Simulation summary

crystal, case, functional, remark, shortest O_ads–Zn_surf bond distance [angstrom], shortest C_ads–O_surf bond distance [angstrom], largest Δr(Mo–C) upon adsorption [angstrom], largest Δr(C–O) upon adsorption [angstrom]
Mo(CO)₆ on hydroxylated wurtzite-phase ZnO(0001) carrying 5.6 μ-OH groups per nm², molecularly adsorbed at 0.92 per nm², r2SCAN+rVV10, the slab has an unscreened polarization field; a bond of the surface opens, 2.07, 1.28, 0.190, 0.158